Simulation summary

r²SCAN predicts that tetragonal Nb4N3 has a r2SCAN resistivity of a square wire of width 8 nm at 300 K, including any spin-orbit correction of 45.8 μΩ·cm, a Drude relaxation time at 300 K (r2SCAN, with any spin-orbit correction) of 4.5 fs, an electron-phonon resistivity at 77 K in the Ziman approximation of 5.25 μΩ·cm, a Drude plasma energy at the r2SCAN level, with any correction for the spin-orbit interaction of 5.51 eV, a r2SCAN phonon-limited temperature coefficient of resistivity α at 300 K with any correction for spin-orbit coupling of 0.382 % per K and a ρ_max/ρ_min over directions (r2SCAN, SOC-corrected where applicable) of 1.30. r²SCAN predicts that Nb3SiC (space group Cmcm) has a r2SCAN resistivity of a square wire of width 8 nm at 300 K, including any spin-orbit correction of 33.8 μΩ·cm, a Drude relaxation time at 300 K (r2SCAN, with any spin-orbit correction) of 9.3 fs, a ρ_ph(77 K) from Ziman's formula (r2SCAN, with any SOC correction) of 4.27 μΩ·cm, a Drude plasma energy at the r2SCAN level, with any correction for the spin-orbit interaction of 3.65 eV, a r2SCAN phonon-limited temperature coefficient of resistivity α at 300 K with any correction for spin-orbit coupling of 0.407 % per K and an electrical resistivity anisotropy ratio (max/min) of 2.52. r²SCAN gives Sc2GaAs (space group Cmcm) a r2SCAN resistivity of a square wire of width 8 nm at 300 K, including any spin-orbit correction of 42.4 μΩ·cm, a Drude relaxation time at 300 K (r2SCAN, with any spin-orbit correction) of 17.3 fs, a ρ_ph(77 K) from Ziman's formula (r2SCAN, with any SOC correction) of 4.49 μΩ·cm, a Drude plasma energy at the r2SCAN level, with any correction for the spin-orbit interaction of 2.85 eV, a r2SCAN phonon-limited temperature coefficient of resistivity α at 300 K with any correction for spin-orbit coupling of 0.373 % per K and an electrical resistivity anisotropy ratio (max/min) of 4.49. r²SCAN predicts that Sc2InS (space group R-3m) has a r2SCAN resistivity of a square wire of width 8 nm at 300 K, including any spin-orbit correction of 40.7 μΩ·cm, a Drude relaxation time at 300 K (r2SCAN, with any spin-orbit correction) of 12.2 fs, a ρ_ph(77 K) from Ziman's formula (r2SCAN, with any SOC correction) of 4.70 μΩ·cm, a Drude plasma energy at the r2SCAN level, with any correction for the spin-orbit interaction of 3.77 eV, a r2SCAN phonon-limited temperature coefficient of resistivity α at 300 K with any correction for spin-orbit coupling of 0.366 % per K and a ρ_max/ρ_min over directions (r2SCAN, SOC-corrected where applicable) of 1.52. r²SCAN predicts that rock-salt YS (space group Fm-3m) (spin-orbit: if heavy) has a r2SCAN resistivity of a square wire of width 8 nm at 300 K, including any spin-orbit correction of 32.3 μΩ·cm. r²SCAN gives C54 TiSi2 (spin-orbit: if heavy) a r2SCAN resistivity of a square wire of width 8 nm at 300 K, including any spin-orbit correction of 22.4 μΩ·cm. r²SCAN gives Nb2CdC (space group P63/mmc) a r2SCAN resistivity of a square wire of width 8 nm at 300 K, including any spin-orbit correction of 68.8 μΩ·cm, a Drude relaxation time at 300 K (r2SCAN, with any spin-orbit correction) of 13.3 fs, a ρ_ph(77 K) from Ziman's formula (r2SCAN, with any SOC correction) of 6.68 μΩ·cm, a Drude plasma energy at the r2SCAN level, with any correction for the spin-orbit interaction of 2.70 eV, a r2SCAN phonon-limited temperature coefficient of resistivity α at 300 K with any correction for spin-orbit coupling of 0.387 % per K and a ρ_max/ρ_min over directions (r2SCAN, SOC-corrected where applicable) of 1.28. r²SCAN gives CdIn5S8 (space group F-43m) a r2SCAN resistivity of a square wire of width 8 nm at 300 K, including any spin-orbit correction of 192.9 μΩ·cm, a Drude relaxation time at 300 K (r2SCAN, with any spin-orbit correction) of 4.4 fs, a ρ_ph(77 K) from Ziman's formula (r2SCAN, with any SOC correction) of 27.52 μΩ·cm, a plasma energy ħω_p (r2SCAN) of 2.70 eV, a r2SCAN phonon-limited temperature coefficient of resistivity α at 300 K with any correction for spin-orbit coupling of 0.357 % per K and a ρ_max/ρ_min over directions (r2SCAN, SOC-corrected where applicable) of 1.00. r²SCAN gives Ag8Cd (space group I4/mmm) a r2SCAN resistivity of a square wire of width 8 nm at 300 K, including any spin-orbit correction of 11.8 μΩ·cm, a Drude relaxation time at 300 K (r2SCAN, with any spin-orbit correction) of 24.8 fs, an electron-phonon resistivity at 77 K in the Ziman approximation of 0.52 μΩ·cm, a Drude plasma energy at the r2SCAN level, with any correction for the spin-orbit interaction of 8.70 eV, a r2SCAN phonon-limited temperature coefficient of resistivity α at 300 K with any correction for spin-orbit coupling of 0.346 % per K and a ρ_max/ρ_min over directions (r2SCAN, SOC-corrected where applicable) of 1.04. r²SCAN gives Sc6GeS3 (space group P2_1/m) a r2SCAN resistivity of a square wire of width 8 nm at 300 K, including any spin-orbit correction of 163.5 μΩ·cm, a Drude relaxation time at 300 K (r2SCAN, with any spin-orbit correction) of 9.3 fs, a ρ_ph(77 K) from Ziman's formula (r2SCAN, with any SOC correction) of 20.31 μΩ·cm, a Drude plasma energy at the r2SCAN level, with any correction for the spin-orbit interaction of 1.92 eV, a r2SCAN phonon-limited temperature coefficient of resistivity α at 300 K with any correction for spin-orbit coupling of 0.373 % per K and a ρ_max/ρ_min over directions (r2SCAN, SOC-corrected where applicable) of 1.32. r²SCAN predicts that Y2MgS3 (space group P-3m1) has a r2SCAN resistivity of a square wire of width 8 nm at 300 K, including any spin-orbit correction of 54.7 μΩ·cm, a Drude relaxation time at 300 K (r2SCAN, with any spin-orbit correction) of 7.2 fs, an electron-phonon resistivity at 77 K in the Ziman approximation of 9.06 μΩ·cm, a Drude plasma energy at the r2SCAN level, with any correction for the spin-orbit interaction of 3.52 eV, a r2SCAN phonon-limited temperature coefficient of resistivity α at 300 K with any correction for spin-orbit coupling of 0.361 % per K and a ρ_max/ρ_min over directions (r2SCAN, SOC-corrected where applicable) of 13.35. r²SCAN predicts that Sr2Zn3In (space group Cm) has a r2SCAN resistivity of a square wire of width 8 nm at 300 K, including any spin-orbit correction of 54.1 μΩ·cm, a Drude relaxation time at 300 K (r2SCAN, with any spin-orbit correction) of 8.7 fs, a ρ_ph(77 K) from Ziman's formula (r2SCAN, with any SOC correction) of 9.70 μΩ·cm, a Drude plasma energy at the r2SCAN level, with any correction for the spin-orbit interaction of 3.47 eV, a r2SCAN phonon-limited temperature coefficient of resistivity α at 300 K with any correction for spin-orbit coupling of 0.344 % per K and an electrical resistivity anisotropy ratio (max/min) of 2.21.